{"formula": "amorphous HfO2 with 6.7 F per nm²", "case": "tricarbonyl(trimethylenemethane)ruthenium adsorbed on a full inhibitor layer of aniline (bound by aniline → aniline*; 3.3 per nm²), 1.19 nm² cell", "xc": "optB88-vdW//r²SCAN+rVV10", "remark": "not checked against measurements; one patch of a glass that a learned potential made; the slab has a lower form", "molecular ΔE_ads (negative for binding) [eV]": -0.77}
{"formula": "bare (100) face of TiN", "case": "bis(ethylcyclopentadienyl)ruthenium adsorbed on a full inhibitor layer of p-toluidine (bound by toluidine → C7H8N* + ½ H2; 5.6 per nm²), less one molecule per cell,, 1.78 nm² cell", "xc": "r²SCAN+rVV10", "remark": "not checked against measurements", "molecular ΔE_ads (negative for binding) [eV]": -0.74}
{"formula": "a-SiO₂ with an OH site density of 4.1 sites/nm²", "case": "H2O adsorbed on a full inhibitor layer of butyltrihydroxysilane (bound by Si(nBu)(OH)3 + H* → SiC4H11O2* + H2O; 2.8 per nm²), 1.45 nm² cell", "xc": "rev-vdW-DF2//r²SCAN+rVV10", "remark": "r2SCAN+rVV10 missed its lab check on layers' densities and losses; one patch of a glass that a learned potential made; the slab has a lower form", "molecular ΔE_ads (negative for binding) [eV]": -0.75}
{"formula": "clean W(110)", "case": "H2O adsorbed on a full inhibitor layer of trimethylamine (bound by NMe3 → C3H8N* + ½ H2; 3.4 per nm²), 1.48 nm² cell", "xc": "r²SCAN+rVV10", "remark": "this method missed its lab check on layers' densities and losses", "molecular ΔE_ads (negative for binding) [eV]": -0.35}